| Compound | Space group | System | Functional | Remark | Result |
|---|---|---|---|---|---|
| orthorhombic Ag2HgSiS4 | Pmn21 | Sb-for-Hg substitution, 1 in 4 | DFT (LDA) | - | total spin moment per cell 1 Bohr magnetons; largest on-site spin moment 0.604 Bohr magnetons |
| K2NiF4-type Ca2SiO4 | I4/mmm | Au substituting for Si, 1 in 5 | DFT-PBEsol | - | total spin moment per cell 1 Bohr magnetons; largest on-site spin moment 0.389 Bohr magnetons |
| tetragonal Sr2MnGe2OS6 | P-421m | Cl-for-O substitution, 1 in 4 | r2SCAN+rVV10 | not the ground state | total spin moment per cell 19 Bohr magnetons; largest on-site spin moment 4.259 Bohr magnetons |
| rhombohedral Mg2Cd3S5 | R3m | Cu-for-Mg substitution (site 1 of 2), 1 in 8 | DFT-r2SCAN | - | total spin moment per cell 1 Bohr magnetons; largest on-site spin moment 0.458 Bohr magnetons |
| orthorhombic Mg2Cd3SSe4 | Imm2 | neutral Cd vacancy (next to 1 S and 3 Se), 30-atom cell | DFT-r2SCAN | - | total spin moment per cell 2 Bohr magnetons; largest on-site spin moment 0.341 Bohr magnetons |
| tetragonal MgAl2Se4 | I-42m | As-for-Se substitution, 1 in 20 | DFT-r2SCAN | - | total spin moment per cell 1 Bohr magnetons; largest on-site spin moment 0.416 Bohr magnetons |
| tetragonal Ra2TeF2 | I4/mmm | As-for-Te substitution, 1 in 5 | HSEsol | - | total spin moment per cell 1 Bohr magnetons; largest on-site spin moment 0.689 Bohr magnetons |
| GeCu2O4 | C2/c | B substituting for Ge, 1 in 4 | DFT-HSE06 | doubtful | total spin moment per cell 0.000 Bohr magnetons; largest on-site spin moment 0.712 Bohr magnetons |
| YHBrI | - | neutral Br vacancy in a sheet, 36-atom cell | DFT-r2SCAN | - | total spin moment per cell 1 Bohr magnetons |
| metacinnabar (HgS) | - | Ag-for-Hg substitution, 1 in 27 | r2SCAN+D3(BJ) | doubtful | total spin moment per cell 0.000 Bohr magnetons; largest on-site spin moment 0.000 Bohr magnetons |
| cubic MgO2 | - | B-for-O substitution, 12.5% B | DFT-r2SCAN | - | total spin moment per cell 1 Bohr magnetons; largest on-site spin moment 0.133 Bohr magnetons |
| triclinic NbSe2Cl2 | P-1 | Mo-for-Nb substitution, 1 in 6 | DFT (LDA) | - | total spin moment per cell 1 Bohr magnetons; largest on-site spin moment 0.833 Bohr magnetons |
| Li2ZnSnS4 | Pc | Au substituting for Zn, 12.5% Au | DFT-PBEsol | - | total spin moment per cell 1 Bohr magnetons; largest on-site spin moment 0.235 Bohr magnetons |
| rhombohedral NaLa2FeO6 | R-3 | Zr-for-La substitution, 1 in 6 | PBEsol+U | - | total spin moment per cell 8 Bohr magnetons; largest on-site spin moment 2.813 Bohr magnetons |
| cubic RuSn | Pm-3m | neutral H interstitial, 32-atom cell | revTPSS | doubtful | total spin moment per cell 0.005 Bohr magnetons; largest on-site spin moment 0.003 Bohr magnetons |
| rhombohedral Sr3Bi2Se6 | R-3m | Ge-for-Bi substitution, 1 in 6 | r2SCAN+D3(BJ) | - | total spin moment per cell 1 Bohr magnetons; largest on-site spin moment 0.214 Bohr magnetons |
| RbGeVCl6 | P312 | neutral Cl interstitial, 27-atom cell | DFT-r2SCAN | - | total spin moment per cell 5 Bohr magnetons; largest on-site spin moment 1.689 Bohr magnetons |
| alpha-Y2NCl3 | - | neutral N vacancy, 24-atom cell | DFT-PBEsol | - | total spin moment per cell 1 Bohr magnetons; largest on-site spin moment 0.093 Bohr magnetons |
| wolframite-type NiMoO4 | - | Se-for-Mo substitution, 1 in 4 | r2SCAN+rVV10 | not the ground state | total spin moment per cell 8 Bohr magnetons; largest on-site spin moment 1.652 Bohr magnetons |
| orthorhombic Sc3In2GaN6 | Amm2 | neutral Sc vacancy (site 3 of 3), 24-atom cell | WC | doubtful: the moment doesn't fit the electron count, so bands are partly filled on this k-mesh | total spin moment per cell 1.595 Bohr magnetons; largest on-site spin moment 0.339 Bohr magnetons |
| monoclinic Ga5Al3P5As3 | Pm | neutral Ga-on-As antisite defect (site 1 of 3), 32-atom cell | WC | doubtful | total spin moment per cell 0.425 Bohr magnetons; largest on-site spin moment 0.044 Bohr magnetons |
| In5Al2As7 | I-4m2 | Ti substituting for In (site 3 of 3), 1 in 10 | DFT-r2SCAN | - | total spin moment per cell 1 Bohr magnetons; largest on-site spin moment 0.875 Bohr magnetons |
| trigonal MnNiSe2 | P-3m1 | neutral Ar interstitial, 36-atom cell | DFT-r2SCAN | doubtful: the cells may be in different spin or electronic states, so their differences needn't come from the stated change | total spin moment per cell 34.64 Bohr magnetons |
| trigonal MgZn2S2Te | P3m1 | neutral Mg vacancy, 54-atom cell | AM05 | doubtful | total spin moment per cell 0.326 Bohr magnetons; largest on-site spin moment 0.038 Bohr magnetons |
| rhombohedral SrBi2Al2O7 | R32 | Ge-for-Al substitution, 1 in 8 | DFT-PBEsol | doubtful | total spin moment per cell 0.500 Bohr magnetons; largest on-site spin moment 0.011 Bohr magnetons |
| CrO2 | Pnma | S substituting for O (site 2 of 2), 12.5% S | LAK | doubtful: the k-mesh, or the interpolation on it, may be too coarse | total spin moment per cell 8.511 Bohr magnetons |
| trigonal W3MoS6Te2 | P3m1 | neutral S vacancy (site 4 of 6), 36-atom cell | r2SCAN+D3(BJ) | doubtful | total spin moment per cell 0.168 Bohr magnetons; largest on-site spin moment 0.038 Bohr magnetons |
| HfVF6 | Fm-3m | Ti substituting for V, 1 in 4 | DFT-PBEsol | - | total spin moment per cell 11 Bohr magnetons; largest on-site spin moment 2.320 Bohr magnetons |
| rhombohedral Ca3ZnMnO6 | R-3c | Li-for-Zn substitution, 1 in 4 | DFT-r2SCAN | not the ground state | total spin moment per cell 11 Bohr magnetons; largest on-site spin moment 2.553 Bohr magnetons |
| monoclinic Na3InSb2 | P21/c | Ge-for-Sb substitution (site 3 of 4), 1 in 16 | DFT (LDA) | doubtful | total spin moment per cell 0.334 Bohr magnetons; largest on-site spin moment 0.045 Bohr magnetons |
| MnB4O7 | Cmcm | Si substituting for B (site 1 of 2), 1 in 16 | DFT-PBEsol | - | total spin moment per cell 19 Bohr magnetons; largest on-site spin moment 4.296 Bohr magnetons |
| H2CdO2 | Cm | Ag substituting for Cd, 1 in 6 | MS-B86bl | - | total spin moment per cell 0.999 Bohr magnetons; largest on-site spin moment 0.470 Bohr magnetons |